Formula, Symmetry, Theory, n(0), ε_inf, Real part of the complex refractive index at 589 nm, Optical birefringence (λ → ∞), Refractive-index anisotropy at 589 nm, V_d
triclinic C9H10N2S, P-1, r2SCAN+rVV10 shifted to the HSE06 gap, 1.85, 3.44, 1.92, 0.421, 0.504, 17